Simulation summary

Calculations on Na₂AuNpO₆ (C2/m) with DFT (r2SCAN) yield an electric field gradient (EFG) Vzz at sodium nuclei of -1.33 ×10²¹ V/m², an asymmetry parameter of the electric field gradient at Na of 0.58, a Na NQCC (absolute value) of 3.34 MHz and a highest pure quadrupole resonance frequency of sodium of 1.76 MHz. With DFT (r2SCAN), we obtain for Ca₂MgPt₂ (C2/c) an absorption cross section per unit volume of a small sphere in water from 400 to 700 nm of 25 μm²/μm³ and an absorption cross section per unit volume of a small sphere in water from 700 to 1350 nm of 7.1 μm²/μm³. Calculations on Cu₃P₂S₈ (P3̄m1) with r2SCAN+rVV10 yield a closest P–S contact distance of 1.97 Å and a closest Cu–S contact distance of 2.36 Å. Calculations on CuInAt₄ (I4̄) with r2SCAN+rVV10 shifted to the HSE06 gap yield a static refractive index n(0) of 2.47, a high-frequency relative permittivity of 6.11, a refractive index n (λ = 589 nm) of 2.85, a zero-frequency electronic birefringence Δn(0) of 0.031, a refractive-index anisotropy at 589 nm of 0.045 and a direct optical absorption onset E_onset at 1 μm⁻¹ of 1.66 eV. Calculations on ThVB₄ (Cmmm) with DFT (r2SCAN) yield an imaginary part of the interband dielectric function at 3 eV of 15 and an imaginary part of the interband dielectric function at 5 eV of 11. Calculations on VRuBi (P4/nmm) with r2SCAN+rVV10 yield a total magnetic moment per atom of 0.00 μ_B/atom. Calculations on MoNiIr (P2₁/m) with DFT (r2SCAN) yield a Mo 4d partial density of states at the Fermi level per eV per Mo atom of 0.66, a Ni 3d partial density of states at the Fermi level per eV per Ni atom of 0.66 and an Ir 5d partial density of states at the Fermi level per eV per Ir atom of 0.69. Calculations on the 197Au Mössbauer parameters of Mg₂CuAu (Fm3̄m) with DFT (r2SCAN) yield a ΔEQ(Au) of 0.00 mm/s. Calculations on LiPd₆Pt (Fm3̄m) with DFT (r2SCAN) yield an avg. Bader charge (Li) of 0.87 e, an avg. Bader charge (Pd) of -0.10 e and an avg. Bader charge (Pt) of -0.26 e. With DFT (r2SCAN), we obtain for Ca₃Mg₇Rh₄ (C2/m) a free-carrier plasma frequency of 3.39 eV, a r.m.s. Fermi speed of 5.17 ×10⁵ m/s, a figure of merit ρ0λ of 23.5 ×10⁻¹⁶ Ω m², a lowest free-carrier plasma energy of 3.32 eV, a maximum plasma frequency of 3.49 eV and an electrical resistivity times electron mean free path (ρ·λ) for transport along the best axis of 22.2 ×10⁻¹⁶ Ω m². Calculations on C₁₃H₁₁N₃O₃S (C2) with r2SCAN+rVV10 shifted to the HSE06 gap yield a computed onset–gap separation (E_onset − E_gap) of 0.01 eV, a direct optical absorption onset E_onset at 10 μm⁻¹ of 2.58 eV, an absorption coefficient at 589 nm from direct transitions of 0.00 per μm and a maximum theoretical PV efficiency for a 0.5-micrometer-thick absorber (direct absorption only) of 12.6 %. Calculations on Hf₄InC₂Se (P6̄m2) with DFT (r2SCAN) yield a bulk modulus K of 151 GPa. Calculations on the 121Sb Mössbauer parameters of AgSbTe (C2/m) with r2SCAN+rVV10 yield a Sb isomer shift relative to InSb of -3.17 mm/s, a Sb Mössbauer quadrupole coupling constant e²qQ of 13.23 mm/s, an electric field gradient (EFG) Vzz at antimony nuclei of -30.2 ×10²¹ V/m² and an asymmetry parameter of the electric field gradient at Sb of 0.03. With DFT (r2SCAN), we obtain for W₆AlSi (Pm3̄) an imaginary part of the interband dielectric function at 0.5 eV of 41, an imaginary part of the interband dielectric function at 0.75 eV of 45, an imaginary part of the interband dielectric function at 1 eV of 37, an imaginary part of the interband dielectric function at 1.25 eV of 20, an imaginary part of the interband dielectric function at 1.5 eV of 19 and an imaginary part of the interband dielectric function at 2 eV of 27. Calculations on V3MnRu4 (R-3m) with DFT (r2SCAN) yield a n(V 3d) per atom summed over filled states of 3.8, a vanadium 3d band centre (filled states only, Fermi level at zero) of -2.93 eV, a n(Mn 3d) per atom summed over filled states of 5.5, a manganese 3d band centre (filled states only, Fermi level at zero) of -3.08 eV, a n(Ru 4d) per atom summed over filled states of 7.3 and a ruthenium 4d band centre (filled states only, Fermi level at zero) of -3.46 eV. Calculations on ordered Ba₀.₅Sr₀.₅ZrO₃ (Cmmm) with DFT (r2SCAN) yield an avg. Bader charge (Ba) of 1.57 e, an avg. Bader charge (Sr) of 1.65 e, an avg. Bader charge (Zr) of 2.65 e and an avg. Bader charge (O) of -1.42 e.